Calculated properties

With r²SCAN+rVV10, we obtain for KHoO$_{2}$ (R$\bar{3}$m) (remark: 4f moments left out) a magnetic moment per atom of 0.00 Bohr magnetons per atom.
Calculations on Bi$_{2}$P$_{4}$O$_{13}$ (C2/c) with HSE06 yield a magnetic moment per atom of 0.00 Bohr magnetons per atom.
Calculations on CsK$_{2}$ScV$_{2}$O$_{8}$ (P$\bar{3}$m1) with r2SCAN yield a magnetic moment per atom of 0.00 Bohr magnetons per atom.
With PBE0, we obtain for LuAlO3 (Pnma) a magnetic moment per atom of 0.00 Bohr magnetons per atom.
Calculations on PbNb$_{2}$O$_{6}$ (Pnma) with r2SCAN yield a magnetic moment per atom of 0.00 Bohr magnetons per atom.
With r2SCAN, we obtain for NaAu$_{3}$Ge (Pa$\bar{3}$) a magnetic moment per atom of 0.00 Bohr magnetons per atom.
With r2SCAN, we obtain for Nd$_{4}$O$_{4}$Se$_{3}$ (Amm2) (remark: 4f moments left out) a magnetic moment per atom of 0.00 Bohr magnetons per atom.
With r2SCAN, we obtain for Sc8Sb4S3 (C2/m) a magnetic moment per atom of 0.00 Bohr magnetons per atom.
Calculations on CrZr$_{27}$Te$_{26}$ (Amm2) with r2SCAN yield a magnetic moment per atom of 0.12 Bohr magnetons per atom.
Calculations on BaCa2In6O12 (P-6) with HSE06 yield a magnetic moment per atom of 0.00 Bohr magnetons per atom.
With r²SCAN+rVV10, we obtain for ordered Mg$_{0.4}$Hg$_{0.6}$S (I$\bar{4}$m2) a magnetic moment per atom of 0.00 Bohr magnetons per atom.
Calculations on In$_{2}$SnSe$_{4}$ (Pnma) with r²SCAN+rVV10 yield a magnetic moment per atom of 0.00 Bohr magnetons per atom.
With r2SCAN, we obtain for Hf4Al3C6 (P63/mmc) a magnetic moment per atom of 0.00 Bohr magnetons per atom.
With r²SCAN+rVV10, we obtain for Sr$_{3}$Be$_{2}$O$_{5}$ (P2$_{1}$/c) a magnetic moment per atom of 0.00 Bohr magnetons per atom.
Calculations on Al$_{3}$GeCN$_{3}$ (Pm) with HSE06 yield a magnetic moment per atom of 0.00 Bohr magnetons per atom.
With r2SCAN, we obtain for FeCo$_{2}$ (I4/mmm) a magnetic moment per atom of 2.19 Bohr magnetons per atom.